Computed values

According to r2SCAN+D3(BJ), silicon ditelluride [No. 72] (biaxial ε∥ = +1.5%, (001) plane) has a cell length a of 6.875 Å, a b-axis length of 9.698 Å, a cell length c of 6.432 Å, a theoretical density of 4.388 g/cc, an average distance from each atom to its closest neighbor of 2.523 Å and a shortest Si–neighbor distance in the first coordination shell of 2.523 Å. As measured, unstrained SiTe2 (phase not stated) has a density of 4.39 g/cm³. According to SCAN+rVV10, Sn2ZrSe6 [No. 148] has a formation energy from the elements of -0.67 eV atom⁻¹.